Simulation summary

At the HSE06 level, tetragonal CGe₂O₂ (No. 119) shows a computed energy gap of 2.77 eV. According to PBE, hexagonal CaHgP (No. 189) has a computed energy gap of 0.00 eV.